crystal & space group & system & functional & remark & result \\
\hline
MgMn2Cl6 & C2/m & 2D slab, 1L nanosheet & rVV10 & not the ground state & total magnetic moment per atom 1.1 Bohr magnetons per atom \\
Ge5Si7 & P-4m2 & Al substituting for Si (site 1 of 4), 1 in 28 & hybrid DFT (HSE06) & - & theoretical maximum bandgap in the neighbourhood of the Fermi energy 0.781 eV; theoretical electronic gap between occupied and empty levels 0.000 eV \\
Co4GaAl3 & Pmmm & neutral cobalt monovacancy (V(Co)) (next to 4 Al and 4 Ga), 32 atoms/cell & DFT (r2SCAN) & - & electronic density of states near the Fermi level (within about 0.4 eV) 0.376 states/eV per atom \\
CsInBr3 & P-1 & - & DFT (LDA) & doubtful: it includes the strain energy of another functional's geometry & heat of formation -1.4 eV atom⁻¹ \\
L12 Ni3Ge & - & germanium-site gallium (Ga(Ge)), 1 out of 8 & DFT (r2SCAN) & - & substitution energy -0.1 eV \\
TiTaC2 & I4_1/amd & carbon-site silicon (Si(C)), 1 out of 16 & optB88-vdW & - & electronic density of states near the Fermi level (within about 0.4 eV) 0.311 states/eV per atom \\
La3InSn3 & C2/m & (001) surface, 14.7 Å film & DFT-PBEsol & - & electronic density of states near the Fermi level (within about 0.2 eV) 0.627 states/eV per atom \\
Ti4Ir7Si6 & Im-3m & titanium-site vanadium, 1 out of 8 & optPBE-vdW & - & electronic density of states near the Fermi level (within about 0.4 eV) 0.593 states/eV per atom; spin polarization P close to the Fermi level 10.70 %; net magnetic moment of the simulation cell (spin only) 1.853 μ_B; largest local magnetic moment (spin contribution) 1.711 μ_B \\